DFT results

bare Mo(110) vs. a-SiO2 (4.1 OH/nm²), initial uptake of bis(diethylamino)silane with no inhibitor, under 10 Pa of precursor by transition-state theory on optB88-vdW//r²SCAN+rVV10 (no better than guessing on published processes) (remark: r2SCAN+rVV10 missed its lab check on sticking probabilities; first steps on ideal surfaces, not a film's selectivity; one patch of a glass that a learned potential made; the reference surface relaxed to a lower form; the slab has a lower form; this approach missed its lab check on selectivity; uptake on Mo(110) may be too high) -> base-10 logarithm of the uptake rate on Mo(110) relative to SiO2 at 150 °C 0.0, base-10 logarithm of the uptake rate on Mo(110) relative to SiO2 at 250 °C 0.0, base-10 logarithm of the uptake rate on Mo(110) relative to SiO2 at 350 °C 0.3